LDA run on Sb2Te3 (R-3m), isolated sheet, 1-layer finished: electron affinity = 4.48 eV
HSE06@PBE run on Cs2PtBr6, (110)-oriented film, ~8 Å thick, indexed on the ordered crystal's axes, outermost Br replaced by F finished: electron affinity = 3.90 eV
PBEsol run on GeSiO4 (Pmn21), (100) surface, 8.3 Å film finished: electron affinity = 5.47 eV
rev-vdW-DF2 run on WO2 (P63/mmc), isolated sheet, 1-layer finished: electron affinity = 5.26 eV
HSE03 run on HfZrO4 (Pmmn), (010) face, 7.2 Å thick finished: electron affinity = 1.98 eV
PBEsol+D3(BJ) run on wurtzite ZnSe, (10-10) face, 3.5 Å thick finished: electron affinity = 3.23 eV; vs experimental value: ZnSe (F-43m): electron affinity 3.9 eV
PBE+D4 run on delta-GaSe (P63mc), sheet, 2 layers finished: electron affinity = 4.07 eV; vs experimental value: GaSe (phase not stated): electron affinity 3.35 eV
PBE0@PBE run on HfSSe (P-3m1), isolated sheet, N = 3 layers finished: electron affinity = 4.44 eV
PBE+D3(BJ) run on ScGaS3 (P3m1), sheet, 1 layer (remark: doubtful) finished: electron affinity = 3.93 eV
HSE06@PBE run on CaHfO2F2 (R3m), (11-20) face, 7.3 Å thick finished: electron affinity = 1.01 eV
PBEsol run on InAlAsSb (R3m), (11-20) face, 6.6 Å thick finished: electron affinity = 4.66 eV
HSE06@PBE run on CdZn2O3 (Imm2), (010) face, 20.0 Å thick finished: electron affinity = 5.74 eV